First-principles data

formula	theory	remark	result	measured
Zn in contact with AlAs(001)	r2SCAN with HSE06 band edges	this method failed a lab check: a barrier's change between two contacts on one III–V crystal; this method failed a lab check: a barrier's change between two nitrides or other such compounds on Si or Ge	electron barrier 1.02 eV; hole barrier 0.977 eV	-
CdSe(110) (F-43m)/CdZnTe2(112) (P-4m2) [zincblende (110)]	r2SCAN+rVV10	-	work of separation 0.869 J/m²; shortest distance across 2.46 Å; interface dipole -0.0155 eV	-
P6/mmm LaZn5(0001) on P21 Te2O5(001)	r2SCAN+rVV10	this method failed a lab check: work of separation	work of separation 3.14 J/m²	-
Mg(0001) (P63/mmc)/Al2TiO5(010) (Cmcm)	r2SCAN+rVV10	-	shortest distance across 1.95 Å; interface dipole -0.846 eV	-
Ir(111) (Fm-3m)/Ge(111) (Fd-3m) contact	r2SCAN+rVV10 with HSE06 band edges	this method failed a lab check: a barrier's change between two metals on one substrate	electron barrier 0.786 eV; hole barrier -0.115 eV	Ir on Ge: Schottky barrier for electrons 0.42 eV (300 K, n-type, highest reported value)
TiN(100) (Fm-3m)/BaO(100) (Fm-3m)	r2SCAN+rVV10	this method failed a lab check: work of separation	work of separation 0.733 J/m²	-
BaZnO2(10-10) (P3121) deposited on MoSe2(0001) (P63/mmc)	r2SCAN+rVV10 with HSE06 band edges	-	valence offset (film less substrate) -0.719 eV; conduction offset (film less substrate) 1.86 eV	-
monolayer MoSSe (Se side down) on Zr(10-10)	r2SCAN+rVV10 with HSE06 band edges	this method failed a lab check: a barrier's change between two contacts, against spectra	electron barrier 0.794 eV; hole barrier 1.15 eV	-
SrZn2As2(10-11) (P-3m1)/SrP(10-10) (P-62m)	r2SCAN+rVV10	-	work of separation 1.12 J/m²; shortest distance across 2.96 Å; interface dipole 0.562 eV	-
MgCN2(01-12) (R-3m) deposited on HgCdO2(100) (C2/m)	r2SCAN+rVV10 with HSE06 band edges	-	valence offset (film less substrate) 0.438 eV; conduction offset (film less substrate) 3.61 eV	-
I4/mmm Th2N2Te(103) on C2 BaTi2O5(10-1)	r2SCAN+rVV10 with HSE06 band edges	-	valence offset (film less substrate) 2.86 eV; conduction offset (film less substrate) 1.34 eV	-
NbGa3(001) (I4/mmm)/Au(100) (Fm-3m), coincidence cell 2	r2SCAN+rVV10	-	work of separation 2.70 J/m²; shortest distance across 2.58 Å; contact potential -0.816 eV	-
single-layer GeSe in contact with Pt(111)	r2SCAN+rVV10 with HSE06 band edges	the sheet didn't stay whole; this method failed a lab check: a barrier's change between two contacts, against spectra	electron barrier 1.16 eV; hole barrier 0.714 eV	-
KrF2(112) (I4/mmm) deposited on BeS(110) (F-43m)	r2SCAN+rVV10 with HSE06 band edges	-	valence offset (film less substrate) -1.78 eV; conduction offset (film less substrate) -1.21 eV	-
PtSn2(110) (Fm-3m)/AlSb(110) (F-43m)	r2SCAN+rVV10	-	shortest distance across 2.48 Å; interface dipole -0.231 eV	-
1L-PtSeTe/1L-W0.75Mo0.25Te2	r2SCAN+rVV10 with HSE06 band edges	this method failed a lab check: barrier for holes	hole barrier from the lower sheet into the upper -0.0659 eV	-